Calculated properties

V3Co3Ga2 [R3m, #160]; r2SCAN with spin–orbit coupling; anisotropy constant K -0.16 MJ/m³; magnetocrystalline anisotropy (MCA) -0.019 meV per magnetic atom
NaBS2O8 [P2/c], at 300 K; r²SCAN; lattice thermal conductivity 1.5 W/m·K; isotopically pure κ_ph 1.5 W/m·K; κ_L at 100 nm grain size 1.4 W/m·K; phonon thermal diffusivity D_ph 0.78 mm²/s; heat-capacity-weighted phonon–phonon linewidth in per cent of frequency 3.9